Computed values

| Crystal | Symmetry | Method | Heat of formation [eV atom⁻¹] |
|---|---|---|---|
| Li3YN2 | Ia-3 | r²SCAN | -0.94 |
| In15AlSb16 | Cm | r²SCAN+rVV10 | -0.19 |
| Pd5SbTb | P4/mmm, no. 123 | r²SCAN | -0.73 |
| CsZnF4 | P4/mmm | r²SCAN | -2.36 |
| Cd4Te5Zn | I-4, no. 82 | r²SCAN | -0.57 |
| C18Ga17Nb36P | P-6m2, no. 187 | r²SCAN | -0.61 |
| NbFe7Co24 | Pm-3m | r²SCAN | 0.00 |
| Bi16CrO56Ti15 | P-1, no. 2 | r²SCAN | -2.35 |